PBEsol predicts that the band of the antisymmetric Ge-H stretch of GeH2 bonded to two Ge (2 modes per cell) at the reacting site before the step H* + H* → H2(g) (with both atoms from the first of two neighbouring top atoms that aren't dimerised (GeH-H and GeH-H); each site atom also has an outer H) on H-covered Ge(001)-2×1 (2.6 nm² cell) (remark: not checked against measurements; rough, from few k-points) has a per-cell infrared absorption intensity summed over x and y in the surface plane of 460 km/mol.
r2SCAN predicts that the 90° Shockley partial on (0001) in hexagonal SiC in P6$_3$mc, No. 186 (4H polytype, Burgers vector 1/3⟨1-100⟩, line along ⟨11-20⟩, glide plane (0001), core structure: glide set, with the double-period reconstruction, dipole array with cores 19 Å apart) (remark: the same calculation in HSE06 missed its lab check) has a highest occupied level relative to the bulk VBM, over both cores (bulk band gap 2.61 eV) of 0.48 eV and a lowest unoccupied state above the bulk valence band maximum, over both dislocation cores, for a bulk band gap of 2.61 eV of 2.40 eV.
PBE0-D3(BJ)//ωB97X-D3(BJ) predicts that vapor-phase Sn(SH)$_2$ splitting into neutral Sn(SH) and SH fragments (remark: not checked against measurements) has a bond dissociation energy at 0 K of 3.10 eV.
RPBE gives a W dopant on a Ni site in cubic NiSi$_2$ in Fm$\bar{3}$m, No. 225 (remark: not checked against measurements) a trace of the relaxation volume tensor of 8.0 Å³, a biaxial strain coefficient of the formation energy, (001) plane, tensile strain positive of -40 meV/% and a strain derivative of the defect formation energy under uniaxial tension along [100] of -12 meV/%.